subsurface interstitial H under the Ru(10-11) surface, the most weakly bound atom of an adsorbed layer of 15.1 H atoms/nm² (10 per cell), with the others left on the surface, most stable site up to 2.15 Å deep by RPBE on rescaled rev-vdW-DF2 geometries (remark: the same calculation in rev-vdW-DF2 missed its lab check on pure metals) → energy relative to the H adatom 0.79 eV
reaction (Cp)* → cyclo[CCHCHCHCH]* + H* on Al/Cu-terminated η2-CuAl(001) (axes b < c < a) by harmonic transition-state theory on r2SCAN+rVV10//rev-vdW-DF2 (remark: the same calculation in rev-vdW-DF2 missed its lab check on barriers) → log10 of the forward rate coefficient in s⁻¹ at 200 °C -1.7, log10 of the forward rate coefficient in s⁻¹ at 300 °C 0.8, log10 of the forward rate coefficient in s⁻¹ at 400 °C 2.6, log10 of the site-normalized backward rate constant in s⁻¹ at unit coverages, 300 °C 1.9